Calculated properties

Within r2SCAN+rVV10 with PBEsol's Born charges and ε∞, rutile TiO2 with 1 Zn for Ti and 2 Sb for Ti in 16 formula units (lowest arrangement found, stress-free, space group P1, the ideal rutile cell's axes a ≤ b, single domain at 0 K and fixed strain) (remark: this method missed its lab check; the rutile cell can't hold a distortion that may lower it; a very soft mode makes the permittivity uncertain along one axis; functionals disagree on whether it's polar; the cell is polar, so this may be a frozen ferroelectric's response; its symmetry isn't settled; undoped rutile TiO2 comes out much too soft) is found to have a lowest principal value of the static dielectric constant κ of 183, an intermediate principal static dielectric constant of 479 and a largest principal static dielectric constant of 3450.
Within DFT-LDA, perovskite BaTiO<sub>3</sub> with 2 In substituting for Ti and 1 O vacancy per 8 formula units (lowest arrangement found, stress-free, space group P1, pseudocubic axes a ≤ b ≤ c, single domain at 0 K and fixed strain) (remark: the same calculation in r2SCAN+rVV10 missed its lab check; the cell is polar, so this may be a frozen ferroelectric's response) is found to have a lowest principal value of the static dielectric constant κ of 32.1, an intermediate principal static dielectric constant of 41.0 and a largest principal static dielectric constant of 41.7.
Within DFT (PBEsol), Ruddlesden-Popper Sr<sub>4</sub>Ti<sub>3</sub>O<sub>10</sub> with 1 Sr replaced by Ba per 2 formula units (stress-free, space group Amm2, the ideal Ruddlesden-Popper cell's axes a ≤ b, single domain at 0 K and fixed strain) (remark: the same calculation in r2SCAN+rVV10 missed its lab check; a very soft mode makes the permittivity uncertain along one axis; functionals disagree over twofold along one direction) is found to have a lowest principal value of the static dielectric constant κ of 41.3, an intermediate principal static dielectric constant of 1080 and a largest principal static dielectric constant of 2010.
Ruddlesden-Popper Sr5Ti4O13 with 2 K for Sr and 2 Ta for Ti in 2 formula units (lowest arrangement found, stress-free, space group C2, the ideal Ruddlesden-Popper cell's axes a ≤ b, single domain at 0 K and fixed strain) was studied in r2SCAN+rVV10 with PBEsol's Born charges and ε∞ (remark: this method missed its lab check; functionals disagree over twofold along one direction; the cell is polar, so this may be a frozen ferroelectric's response), where its lowest principal value of the static dielectric constant κ equals 24.7, its intermediate principal static dielectric constant equals 199 and its largest principal static dielectric constant equals 205.
a (001) superlattice of perovskite SrZrO3 and BaZrO3 (1 and 1 cation planes in turn, stress-free, space group P21/m, pseudocubic axes a ≤ b, single domain at 0 K and fixed strain) was studied in DFT-LDA (remark: not checked against measurements), where its lowest principal value of the static dielectric constant κ equals 32.5, its intermediate principal static dielectric constant equals 37.8 and its largest principal static dielectric constant equals 45.7.
Within DFT-LDA, a perovskite cell of 8 BaTiO<sub>3</sub> units with co-substitution of 1 Ba by Nd and 1 Ti by Al (one quasi-random cell, stress-free, space group R3m, pseudocubic axes a ≤ b ≤ c, single domain at 0 K and fixed strain) (remark: the same calculation in r2SCAN+rVV10 missed its lab check; the cell is polar, so this may be a frozen ferroelectric's response) is found to have a lowest principal value of the static dielectric constant κ of 88.0, an intermediate principal static dielectric constant of 183 and a largest principal static dielectric constant of 183.
a (001) superlattice of perovskite SrTiO3 and LaScO3 (1 and 1 cation planes in turn, stress-free, space group Pc, pseudocubic axes a ≤ b, single domain at 0 K and fixed strain) was studied in DFT-LDA (remark: the same calculation in r2SCAN+rVV10 missed its lab check; the cell is polar, so this may be a frozen ferroelectric's response; omits the quantum motion that keeps real SrTiO3 non-polar), where its lowest principal value of the static dielectric constant κ equals 34.2, its intermediate principal static dielectric constant equals 58.7 and its largest principal static dielectric constant equals 62.9.
perovskite BaTiO<sub>3</sub> with 2 Er substituting for Ti and 1 O vacancy per 8 formula units (lowest arrangement found, stress-free, space group P1, pseudocubic axes a ≤ b ≤ c, single domain at 0 K and fixed strain) was studied in DFT (PBEsol) (remark: the same calculation in r2SCAN+rVV10 missed its lab check), where its lowest principal value of the static dielectric constant κ equals 24.7, its intermediate principal static dielectric constant equals 30.1 and its largest principal static dielectric constant equals 31.2.